Simulation summary

CaF2-type cobalt disilicide, uniaxial strain ε = +2.4% along [111] / DFT-PBEsol (remark: without LO-TO splitting) / highest optical phonon frequency at Γ: 343 cm^-1
alpha-samarium metaborate / PBE0 / calculated band gap Eg: 4.8 eV